{"compound": "amorphous SiO2 with 4.1 OH/nm²", "system": "reaction [C3H8Si]H* + RuO4 → [C3H8Si]ORuO2(OH)* at a full inhibitor layer of (dimethylamino)trimethylsilane (bound by SiMe3(NMe2) + H* → SiC3H9* + C2H7N; 2.8 per nm²), 1.45 nm² cell", "method": "r2SCAN+rVV10", "remark": "an unconfirmed saddle; one patch of a glass that a learned potential made; the slab has a lower form", "reacting H–O bond distance at the saddle point [Å]": 1.15, "reacting C–O bond distance at the saddle point [Å]": 2.15, "reacting C–H bond distance at the saddle point [Å]": 1.44}